First-principles data

| compound | system | theory | interatomic distance between the newly bonded N and H atoms in the product [Å] |
|---|---|---|---|
| β-Si3N4(0001) with 6.0 NH2 and 6.0 NH per nm² | etch step (*N)ZrF3 + HF(g) + H2O(g) → *NH + H2O(g) + ZrF4(g) (HF breaking the last Zr-N back bond, with H2O as the proton's relay; once the site has reacted with 2 HF; Zr in place of the reacting Si atom; the site also has a dative bond to *NH2), 1.50 nm² cell | r2SCAN+rVV10 | 1.01 |